First-principles data

formula, symmetry, functional, result
LiAgGa2S4, "I-42m, no. 121", PBEsol, volume per atom 20.2 Å3/atom
KNa2Au3SbP, "R3m, no. 160", vdW-DF, calculated band gap 0.69 eV